Calculations on the (110) face of tetragonal Ta<sub>8</sub>Co (space group I4/mmm, tetragonal) (6.8 Å film) with r²SCAN+rVV10 (remark: doubtful: it includes the strain energy of another functional's geometry) yield an E<sub>surf</sub> of 3.06 J m-2.
Calculations on the (11-20) surface of NiCu3 (space group P-6m2) (5.0 Å film) with PET-OMat-S (machine-learned potential) yield an E<sub>surf</sub> of 1.87 J m-2.
With r²SCAN+rVV10, we obtain for the (100) face of tetragonal Be<sub>2</sub>SnSiP<sub>4</sub> (space group I-4, tetragonal) (7.8 Å film) an E<sub>surf</sub> of 1.41 J m-2.
Calculations on the (10-11) face of rhombohedral Ir<sub>3</sub>Cu<sub>2</sub> (space group R-3m, rhombohedral) (9.2 Å film) with GGA-PBEsol yield an E<sub>surf</sub> of 2.77 J m-2.
Calculations on the (10-10) face of trigonal TaNbW<sub>4</sub> (space group P-3m1, trigonal) (11.7 Å film) with r²SCAN+SOC (remark: doubtful: it includes the strain energy of another functional's geometry) yield an E<sub>surf</sub> of 3.62 J m-2.
Calculations on the (11-20) face of rhombohedral BaSrSeTe (space group R3m, rhombohedral) (11.6 Å film) with WC (remark: doubtful: it includes the strain energy of another functional's geometry) yield an E<sub>surf</sub> of 0.62 J m-2.
Calculations on the (110) face of tetragonal Y<sub>3</sub>Ru<sub>2</sub>Au (space group P4/mmm, tetragonal) (12.0 Å film) with GGA-PBEsol yield an E<sub>surf</sub> of 1.49 J m-2.
With r²SCAN+rVV10, we obtain for the (110) face of orthorhombic PbZrF<sub>6</sub> (space group Cmme, orthorhombic) (9.3 Å film) an E<sub>surf</sub> of 0.54 J m-2.
Calculations on the (001) surface of BaCu2S2 (space group Pnma) (10.2 Å film) with SevenNet-l3i5+D3(BJ) (machine-learned potential) yield an E<sub>surf</sub> of 0.81 J m-2.
With HSE12, we obtain for the (110) face of orthorhombic In<sub>2</sub>SeS (space group Pmn2<sub>1</sub>, orthorhombic) (3.8 Å film) (remark: doubtful: it includes the strain energy of another functional's geometry) an E<sub>surf</sub> of 0.26 J m-2.
Calculations on the (100) face of tetragonal Tl<sub>2</sub>HgGeTe<sub>4</sub> (space group I-42m, tetragonal) (12.5 Å film) with r²SCAN yield an E<sub>surf</sub> of 0.17 J m-2.
With GGA-PBEsol, we obtain for the (0001) face of hexagonal VPt<sub>3</sub> (space group P6<sub>3</sub>/mmc, hexagonal) (8.9 Å film) an E<sub>surf</sub> of 1.91 J m-2.